alpha-Al2O3 (space group R-3c, #167), Hg replacing Al (Hg(Al)), charge 0, spin 1/2, about C1 symmetry, nucleus: Al with 6 O at 1.84 to 1.97 Å, 1.89 Å from the atom with the most spin by HSE06 hybrid DFT (remark: the isotropic part lacks core polarization) => smallest-magnitude principal value of the ²⁷Al hyperfine tensor -6.50 MHz, ²⁷Al principal hyperfine constant Aii (middle in magnitude) -7.28 MHz, largest-magnitude principal component of A(²⁷Al) -7.85 MHz
wurtzite AlN (space group P6_3mc, #186), pair made of C replacing N and Ca replacing Al (C(N)–Ca(Al)), charge -1, spin 1/2, about C3v symmetry, nucleus: Al with 4 N at 1.90 to 1.93 Å, 2.67 Å from the atom with the most spin by HSE06 hybrid DFT (remark: the isotropic part lacks core polarization) => smallest-magnitude principal value of the ²⁷Al hyperfine tensor -10.4 MHz, ²⁷Al principal hyperfine constant Aii (middle in magnitude) -13.5 MHz, largest-magnitude principal component of A(²⁷Al) -13.5 MHz